First-principles data

O on C's site with added H near the interface of nitrided SiO2 on the polar faces of 4H-SiC, 3.3 Å into the 4H-SiC from interface 1, the Si face, (0001), of 4H-SiC against nitrided SiO2 by TASK (remark: one site in one model; one charge is only metastable; the same calculation in HSE06 missed its lab check) -> (+3/+1) charge transition level above the VBM of 4H-SiC -0.13 eV, (+2/+1) charge transition level above the VBM of 4H-SiC -1.54 eV
interstitial C atom close to the interface between Al2O3 and 4H-SiC(0001), 2.8 Å into the amorphous Al2O3 from interface 1, the Si face, (0001), of 4H-SiC against Al2O3, bonded to 1 Al + 2 O at charge +2, bonded to 2 Al + 1 H + 1 O at charge -2 by HSE06 hybrid DFT (remark: one site in one model; the glass itself may hold the carrier; its rebonding leaves an atom further out short of a bond; the defect moves or rebonds away from this site; this method missed its lab check) -> (-1/-2) charge transition level above the VBM of 4H-SiC 2.66 eV, EC − E(-1/-2) for 4H-SiC 0.48 eV, Fermi level above the amorphous Al2O3 VBM at which charge states -1 and -2 have equal formation energy 4.53 eV, energy from the -1/-2 transition level up to the amorphous Al2O3 CBM 0.91 eV